DFT results

| compound | space group | case | method | remark | result |
|---|---|---|---|---|---|
| C49 titanium disilicide | - | (110) surface plane, 10.3 Å thick | rev-vdW-DF2 | - | near-Fermi-level density of states (DOS, window half-width ≈ 0.2 eV) 0.464 states/eV per atom |
| monoclinic Nb2Mo3 | C2/m | (100) surface plane, 13.0 Å thick | r2SCAN | - | theoretical band-gap energy 0.00 eV |
| monoclinic GeSi2O6 | C2 | Ge-site In (In_Ge), on 1 of 4 sublattice sites | PBEsol0 | - | theoretical largest energy gap near the Fermi level 5.563 eV; theoretical energy gap between occupied and unoccupied states 0.000 eV; M_tot per cell 1 μB; maximum local spin moment 0.175 μB |
| zircon-type yttrium arsenate | - | (110) surface plane, 5.0 Å thick | r2SCAN | - | E_vac − E_CBM 3.64 eV |
| trigonal GaAlNAs | P3m1 | neutral H interstitial (H_i), 36-atom supercell | PBE | - | near-Fermi-level density of states (DOS, window half-width ≈ 0.4 eV) 0.153 states/eV per atom |
| trigonal TaNb3Se8 | P3m1 | neutral Ta interstitial (Ta_i), 36-atom host supercell, chemical potentials taken from the elemental phases | LDA | doubtful: it includes the strain energy of another functional's geometry | formation energy -1.22 eV |
| TiVGe2Si2 | C2 | (100) surface, 8.3 Å film | PBEsol | - | work function φ 4.33 eV |
| monoclinic WMoS2Se2 | Cm | nanosheet, 2-layer-thick film | LDA | - | effective mass of electrons 0.47 mₑ |